We ran DFT-r2SCAN on the (2 0 1) surface of cubic V$_6$OsSi (Pm$\bar{3}$, No. 200) and found that its surface energy per unit area is 3.04 J/m2.